## LaGdI6 (R3)
DFT (r2SCAN) results
V/N: 49.0 A^3/atom

## Ca$_{3}$LaSbTe$_{3}$ (P4/mmm)
DFT (r2SCAN) results
V/N: 33.5 A^3/atom

## K$_{2}$CaZrSe$_{4}$ (P2/c)
hybrid DFT (HSE06) results
computed band gap: 2.37 eV

## BaSmCuS$_{3}$ (Cmcm)
hybrid DFT (HSE06) results
remark: 4f levels left out
computed minimum direct band gap: 2.23 eV

## Sc$_{2}$CrIr$_{5}$B$_{2}$ (P4/mbm)
DFT-PBE results
ρ: 13.76 g/cc
ΔE vs. competing phases: 0 meV/atom
E$_{coh}$ per atom: 6.84 eV atom⁻¹
density of states at the Fermi energy: 0.41 per eV per atom

## Li$_{2}$CoS$_{2}$ (Fdd2)
DFT (r2SCAN) results
largest site-resolved magnetic moment: 2.29 Bohr magnetons
saturation magnetization: 0.00 T
min(E$_{non}$-FM) − E$_{FM}$: -78.5 meV per magnetic atom

## Sr$_{3}$CoPtO$_{5}$ (C2/c)
r2SCAN+U results
computed band gap: 1.60 eV

## RbLa$_{2}$CuS$_{6}$ (C2/m), gap: HSE06, wavelength: 589, thickness: 500
r2SCAN+rVV10 with independent particles and HSE06's gap, at long wavelengths results
independent-particle refractive index in the long-wavelength limit: 2.40
long-wavelength birefringence in the independent-particle approximation: 0.401